Simulation summary

Within DFT-r2SCAN, Cu2BaSe2 in I4/mmm is found to have an energy of formation of -1.02 eV per atom.